DFT results

| formula | symmetry | case | theory | atomic volume [A^3/atom] |
|---|---|---|---|---|
| rhombohedral GaBNSb | R3m | at 12 GPa | DFT (PBE) | 14.3 |
| monoclinic Bi3SbTe6 | Pm | +3% biaxial strain in the (001) plane | GFN1-xTB (tight binding) | 30.8 |